Computed values

orthorhombic Sr2LaPt [Pnma] / r2SCAN / largest atomic magnetic moment: 0.03 μB / saturation magnetisation μ_0M_s: 0.02 T / absolute DOS spin polarization at E_F: 12 %
monoclinic Mg2Fe2Ge2N [C2/m] / r2SCAN / largest atomic magnetic moment: 2.55 μB / saturation magnetisation μ_0M_s: 0.00 T / absolute DOS spin polarization at E_F: 0.00 % / FM stabilisation energy against the most favourable competing order: -74 meV per magnetic atom
rhombohedral SrY2O [R-3m] / r2SCAN / largest atomic magnetic moment: 0.12 μB / saturation magnetisation μ_0M_s: 0.00 T / absolute DOS spin polarization at E_F: 0.00 %
MnAl15W8O48 [C2] / HSE06 (remark: the magnetic order is undecided) / largest atomic magnetic moment: 3.26 μB / saturation magnetisation μ_0M_s: 0.07 T